Formula	Space group	System	Method	Result
rhombohedral Al4C3	No. 166	(11-20) biaxial strain, ε = -1.5%	DFT (PBEsol)	strain energy 6.095 meV atom⁻¹; mean in-plane normal stress in the tension-positive convention -5.589 GPa
tetragonal LaVO4	-	uniaxial strain ∥ [001]: +3%	DFT (PBEsol)	strain energy 9.054 meV atom⁻¹; longitudinal stress in uniaxial tension (+) or compression (−) 6.348 GPa